Computed values

Task: estimate the GGA-PBEsol result for Zn5S4Se [I-4m2] (-1.2% biaxial strain in the (001) plane).
Answer: hole mass (harmonic mean over directions) 0.346 m_e, energy relative to the unstrained cell 1.831 meV/atom and mean in-plane stress, positive in tension -1.126 GPa

Task: estimate the GGA-PBE result for tetragonal SiWO₅ [I4mm] (remark: doubtful).
Answer: hole mass (harmonic mean over directions) 1.436 m_e

Q: What does GGA-PBE give for tetragonal NaMnAs (sodium manganese arsenide) [P4/nmm] ((110)-plane biaxial strain: +2.4%, cell clamped out of plane) (remark: doubtful)?
A: The hole mass (harmonic mean over directions) is 0.379 m_e.

Q: What does mBJ give for rhombohedral Cu₃TeS₃Cl [R3m] (remark: doubtful)?
A: The hole mass (harmonic mean over directions) is 1.121 m_e.

Q: What does PBE+D3(BJ) give for monoclinic Hf₃TiS₈ (hafnium titanium sulfide) [P2/m]?
A: The hole mass (harmonic mean over directions) is 0.571 m_e.

Q: What does vdW-DF-cx give for ScInO3 [C2/m]?
A: The hole mass (harmonic mean over directions) is 2.551 m_e.

Q: What does r²SCAN give for rhombohedral Mg₄SnO₅ (magnesium tin oxide) [R3̄m]?
A: The hole mass (harmonic mean over directions) is 1.548 m_e.

Task: estimate the r²SCAN result for trigonal La₅YO₉ (lanthanum yttrium oxide) [P3m1] (+6.75% [0001]/[11̄00] shear strain) (remark: doubtful).
Answer: hole mass (harmonic mean over directions) 3.630 m_e

Q: What does LAK give for Ruddlesden–Popper Sr3Ti2O7 [I4/mmm] (-2.4% uniaxial strain along [110])?
A: The hole mass (harmonic mean over directions) is 1.463 m_e.

Q: What does GGA-PBE give for rhombohedral ScAlN₂ (scandium aluminum nitride) [R3̄m] (under biaxial strain of +1% in the (0001) plane)?
A: The hole mass (harmonic mean over directions) is 0.454 m_e, the energy relative to the unstrained cell is 3.296 meV/atom and the mean in-plane stress, positive in tension is 5.157 GPa.

Task: estimate the GGA-PBEsol result for a freestanding sheet of Ga₄TeSeS₂ (+4% in-plane biaxial strain).
Answer: hole mass (harmonic mean over directions) 1.493 m_e, energy relative to the unstrained cell 24.48 meV/atom and mean in-plane stress, positive in tension 3.052 N/m

Task: estimate the PBE+D3(BJ) result for 1T-HfS₂.
Answer: hole mass (harmonic mean over directions) 0.655 m_e